Calculated properties

| Formula | Space group | Case | Method | Result |
|---|---|---|---|---|
| BaAl4O7 | Pnma | temperature: 300 | HSE | share of the heat-carrying phonons' scattering that is by four-phonon collisions at 300 K by the Boltzmann equation in HSE06 10.4 %; free path beyond which half of the heat is carried at 300 K by the Boltzmann equation in HSE06 2.5 nm |
| BaSn2P2 | R-3m | - | HSE06+D3 | share of the heat-carrying phonons' scattering that is by four-phonon collisions at 300 K by the Boltzmann equation in HSE06 18.5 %; free path beyond which half of the heat is carried at 300 K by the Boltzmann equation in HSE06 38.1 nm |
| ScV2O6 | P21/c | temperature: 300, grain: 50 | HSE | share of the heat-carrying phonons' scattering that is by four-phonon collisions at 300 K by the Boltzmann equation in HSE06 4.3 %; free path beyond which half of the heat is carried at 300 K by the Boltzmann equation in HSE06 12.6 nm; share of the lattice thermal conductivity in HSE06 at 300 K that is left in grains of 50 nm 77.8 % |
| Li3Ni5O10 | P-1 | temperature: 300 | HSE | share of the heat-carrying phonons' scattering that is by four-phonon collisions at 300 K by the Boltzmann equation in HSE06 14.3 %; free path beyond which half of the heat is carried at 300 K by the Boltzmann equation in HSE06 20.0 nm |
| tetradymite-type Sb2Te2Se | R-3m | temperature: 300 | HSE06+D3 | share of the heat-carrying phonons' scattering that is by four-phonon collisions at 300 K by the Boltzmann equation in HSE06 9.5 %; free path beyond which half of the heat is carried at 300 K by the Boltzmann equation in HSE06 21.6 nm |
| chromium(II) orthosilicate | Fddd | temperature: 300 | HSE | share of the heat-carrying phonons' scattering that is by four-phonon collisions at 300 K by the Boltzmann equation in HSE06 10.4 %; free path beyond which half of the heat is carried at 300 K by the Boltzmann equation in HSE06 51.4 nm |
| Gd3CdAlS7 | P63 | temperature: 300 | HSE | share of the heat-carrying phonons' scattering that is by four-phonon collisions at 300 K by the Boltzmann equation in HSE06 5.8 %; free path beyond which half of the heat is carried at 300 K by the Boltzmann equation in HSE06 36.1 nm |
| KGdS2 | R-3m | temperature: 300 | HSE | share of the heat-carrying phonons' scattering that is by four-phonon collisions at 300 K by the Boltzmann equation in HSE06 7.7 %; free path beyond which half of the heat is carried at 300 K by the Boltzmann equation in HSE06 20.9 nm |